First-principles data

[r2SCAN ΔSCF on r2SCAN+rVV10 geometries] pristine Ru(0001), surface Ru atom (bonded to 9 Ru, and to C and Ru of the adsorbate; level with the adsorbate-free surface's top heavy atom) beside reacted Ru(EtCp)2 (split into C14H16Ru (on Ru) and 2 × H (on Ru)), adsorption density 0.99 nm⁻² (remark: its lab check passed, but had no case like this; other products may be lower): core-level Ru 3d5/2 binding energy (from the Fermi level, calibrated to one measured line) = 279.66 eV, core-level Ru 3d5/2 binding-energy shift (relative to the substrate's own line) = -0.33 eV, initial-state part of the Ru 3d5/2 shift (relative to the substrate's own line) = -0.26 eV, final-state (screening) part of the Ru 3d5/2 shift (relative to the substrate's own line) = -0.07 eV
[RPBE ΔSCF on r2SCAN+rVV10 geometries] clean RuAl(110) surface, surface Ru atom (bonded to 6 Al and 4 Ru, and to N of the adsorbate; 0.3 Å above the adsorbate-free surface's top heavy atom; one of 2 alike) beside intact adsorbed Ti(NMe2)4, adsorption density 1.00 nm⁻² (remark: its lab check passed, but had no case like this; its calibration, in a metal, may not carry over): core-level Ru 3d5/2 binding energy (from the Fermi level, calibrated to one measured line) = 279.01 eV